Calculated properties

According to HISS, an In vacancy near the Al2O3/InP(001) interface with In termination (9.4 Å into the InP from interface 2, the lower cation-terminated (001) face of InP against Al2O3, at a site bonded to 4 P) (remark: one site in one model; shallow levels aren't counted; the defect moves or rebonds away from this site) has an energetically favoured charge state with EF at the top of the InP valence band of 1 e and a most stable defect charge when the Fermi energy is at the bottom of the InP conduction band of -3 e.